Calculated properties

MgCdO₂ in P4/mmm, tetragonal / DFT-r2SCAN / cell volume per atom 12 Å^3/atom
TaPtSi₂ in Pmn2₁, orthorhombic, (100)-oriented surface, 3.5 Å thick layer / DFT-PBE (remark: doubtful: it includes the strain energy of another functional's geometry) / surface energy 1.5 J/m²
CsCl-type LiAg in Pm-3m, (110) surface, 11.2 Å film / DFT (LDA) (remark: doubtful) / average DOS within approximately ±0.2 eV of the Fermi level 0.311 states/eV per atom
HfZrN in Cmmm / DFT-PBEsol (remark: without LO-TO splitting) / highest-frequency Γ mode without LO–TO splitting 567 cm⁻¹
AlIn2GaO6 in R3 / LDA (VWN) (remark: doubtful: it includes the strain energy of another functional's geometry) / energy relative to the composition-weighted average of AlGa₃O₆ and AlIn₃O₆ in their R3 forms 7.345 meV/atom
AlBNAs in Cm, monoclinic, (010)-oriented surface, 5.3 Å thick layer / DFT-PBEsol / electron affinity χ 3.9 eV
CeNi₂SiGe in I4mm, tetragonal, (100)-oriented surface, 8.2 Å thick layer / DFT-r2SCAN / average DOS within approximately ±0.2 eV of the Fermi level 1.499 states/eV per atom
GeSi₃ in Pmn2₁, orthorhombic, (100)-oriented surface, H-terminated 5.9 Å slab / SCAN / valence band maximum below the vacuum level 5.3 eV
YTlGe in Cmcm, orthorhombic, (010)-oriented surface, 10.3 Å thick layer / DFT-PBE / surface energy 0.9 J/m²
MgZn₅O₆ in Cm, monoclinic, copper substitutional on zinc (Cu_{Zn}) (site 1 of 5), 1/15 substitution / DFT-r2SCAN / a-axis length 11.84 Å / b-axis length 3.261 Å / unit-cell edge length c 7.565 Å / mean dopant-site bond length (CN = 4) 1.976 Å / volumetric strain based on volume per atom -0.162 %
TaNb₂HfC₃ in R3m, rhombohedral, neutral carbon vacancy defect (Vac_{C}) (next to 3 Hf and 3 Ta), vs. pure elements, 28 atoms/cell / r2SCAN+SOC (remark: doubtful: it includes the strain energy of another functional's geometry) / energy of formation 2.0 eV
L12 Ni₃Fe / vdW-DF-C09 / average DOS within approximately ±0.2 eV of the Fermi level 0.752 states/eV per atom / spin polarization around the Fermi energy -59.45 % / largest local spin magnetic moment μ_spin 2.811 Bohr magnetons; vs experimental value: ordered moment = 2.99 μB (Cu3Au type, for Fe, ordered state)